Calculations on the (100) surface plane of Ag3AsS4 (I-42m, No. 121) (film thickness 14.1 Å) with DFT-r2SCAN yield an IP of 6.11 eV. Calculations on the point defect Hf_Ti (site 3 of 3) in Ti5CrN6 (C2/m, No. 12) (1 of 15 replaced) with DFT-HSE06 (remark: not the ground state) yield a density of states within about 0.4 eV of the Fermi energy of 0.253 states/eV per atom, a DOS spin polarization near E_F of -14.11 %, a total spin moment per cell of 8.248 Bohr magnetons and a maximum site-projected spin moment of 2.408 Bohr magnetons. Calculations on the point defect V_N^× (next to 6 Ti) in Zr2Ti2CrN5 (R3m, No. 160) (40-atom host supercell, chemical potentials taken from the elemental phases) with DFT-r2SCAN yield a formation energy of 3.17 eV. With DFT-PBEsol, we obtain for the (110) surface plane of NbMnFeAl (F-43m, No. 216) (film thickness 8.3 Å) a magnetic moment of 0.48 μ_B/atom. With DFT-HSE06, we obtain for the (11-20) surface of Ru6Pt (R-3m) (4.0 Å film) an electron work function of 4.49 eV. Calculations on the point defect Sb_Ge in orthorhombic CuGeO3 (with 12.5% antimony) with rVV10 (remark: not the ground state) yield a total spin moment per cell of 7.07 Bohr magnetons and a maximum site-projected spin moment of 0.621 Bohr magnetons. With sX-LDA, we obtain for the (11-20) surface plane of AcTlSe2 (R-3m, No. 166) (film thickness 11.3 Å) a computed bandgap energy of 1.55 eV. Calculations on V4CrW (P2/m, No. 10) with DFT-r2SCAN yield a computed bandgap energy of 0.00 eV. With r2SCAN+SOC, we obtain for the (11-20) surface plane of Mg4Pt2GaSi (P-6m2, No. 187) (film thickness 6.5 Å) an electron work function of 4.11 eV. Calculations on the point defect S_O (site 5 of 5) in H2CuSeO5 (P-1, No. 2) (1 of 20 replaced) with SevenNet-l3i5 (machine-learned potential) yield a substitutional energy of 1.66 eV. With DFT-HSE06, we obtain for the (11-20) surface plane of Co3Zn (R-3m, No. 166) (film thickness 3.8 Å) a computed bandgap energy of 0.00 eV. Calculations on the point defect C_N (4-fold site) in Ba5NbN4F2 (Amm2, No. 38) (1 of 16 replaced) with DFT-PBEsol yield a density of states within about 0.4 eV of the Fermi energy of 0.211 states/eV per atom. With DFT (LDA), we obtain for the (11-20) surface plane of Ti2CSb (P63/mmc, No. 194) (film thickness 8.0 Å) (remark: doubtful: it includes the strain energy of another functional's geometry) a surface energy σ of 2.04 J/m². With DFT-r2SCAN, we obtain for Hf6NO (P-31c, No. 163) a unit cell dimension a of 5.563 Å and a cell length c of 10.29 Å. Calculations on the (110) surface plane of HfPdCuGa (F-43m, No. 216) (film thickness 6.6 Å) with DFT (LDA) yield a computed bandgap energy of 0.00 eV. Calculations on the point defect Sb_S (10-fold site) in Sr2Bi2O2S3 (C2/m, No. 12) (1 of 9 replaced) with DFT-HSE06 yield a computed max. energy gap near E_F of 1.159 eV, a computed energy of the lowest unoccupied state relative to the highest occupied state of 0.352 eV, a total spin moment per cell of 1 Bohr magnetons and a maximum site-projected spin moment of 0.506 Bohr magnetons. With DFT-PBEsol, we obtain for the point defect Br_Se in a sheet of Ge2SeTe (in-plane strain ε_xx = ε_yy = +0.75%, 25% Br) a distance between the outermost atomic planes of 2.859 Å, an average bond length at the dopant site (3 nearest neighbors) of 3.007 Å and a relative variation of the area per atom of 0.000 %. With optB88-vdW, we obtain for vanadium replacing Hf in HfCl2Br2 (P2/c, No. 13) (1 of 6 replaced) (remark: doubtful: it includes the strain energy of another functional's geometry) a substitutional energy of 3.34 eV. With N12, we obtain for the (100) surface plane of Zr2Al3 (Fdd2, No. 43) (film thickness 9.6 Å) an electron work function of 3.66 eV. Calculations on an isolated sheet of Ta2ReS5Se (Cm, No. 8) (1 ML) with DFT (LDA) (remark: doubtful) yield an electron work function of 6.10 eV. With DFT-PBEsol, we obtain for Cd3SnS4 (P4/mmm, No. 123) a density of states within about 0.4 eV of the Fermi energy of 0.137 states/eV per atom. With DFT-r2SCAN, we obtain for BeAg2SnSe4 (I-4, No. 82) a unit cell dimension a of 5.992 Å, a cell length c of 10.92 Å, a mass density of 5.584 g/cc, a mean nearest-neighbour distance of 2.387 Å and a separation of the closest pair of atoms of 2.244 Å. With rev-vdW-DF2, we obtain for Pt2Sn3 (P63/mmc, No. 194) a density of states within about 0.4 eV of the Fermi energy of 0.349 states/eV per atom. Calculations on the (100) surface plane of CaPt2Ga2 (P4/nmm, No. 129) (film thickness 6.1 Å) with HISS+SOC yield an electron work function of 3.91 eV. With DFT-HSE06, we obtain for the (11-20) surface of Hf2Ta2CN3 (P-3m1) (7.7 Å film) a density of states within about 0.2 eV of the Fermi energy of 0.328 states/eV per atom. With DFT (LDA), we obtain for the point defect Cd_Au in Y3Ru2Au (P4/mmm, No. 123) (1 of 4 replaced) a density of states within about 0.4 eV of the Fermi energy of 0.545 states/eV per atom. With TM, we obtain for ZrAg2 (I4/mmm, No. 139) a density of states within about 0.2 eV of the Fermi energy of 0.556 states/eV per atom and a mean Fermi velocity ⟨v_F⟩ of 2.365 10⁵ m/s. With DFT-HSE06, we obtain for the point defect La_Sr in SrPt2In2 (P21/m, No. 11) (with 25% lanthanum) a density of states within about 0.4 eV of the Fermi energy of 0.393 states/eV per atom. Calculations on the point defect Al_Zn in La6Ru2Zn (C2/m, No. 12) (1 of 4 replaced) with DFT-HSE06 yield a density of states within about 0.4 eV of the Fermi energy of 0.813 states/eV per atom. With EAM (force field), we obtain for Ta3Mo4 (R-3m, No. 166) an atomic volume of 16.6 Å^3/atom. Calculations on the point defect Hf_Au in Au (1 of 27 replaced) with DFT-PBEsol (remark: doubtful) yield a substitutional energy of -1.60 eV. Calculations on the (100) surface plane of RuRh3 (I4/mmm, No. 139) (film thickness 3.8 Å) with DFT-r2SCAN yield an electron work function of 4.96 eV.